Crystal; Space group; System; Theory; Density of broken bonds [per nm²]; Longitudinal elastic stiffness along the plane's normal [GPa]
MgAl2O4; Fd-3m; cleavage on the (111) plane, spinel structure, cut between atomic planes 0.58 Å apart, with Mg outermost on one side and Al on the other; r2SCAN; 17.7; 412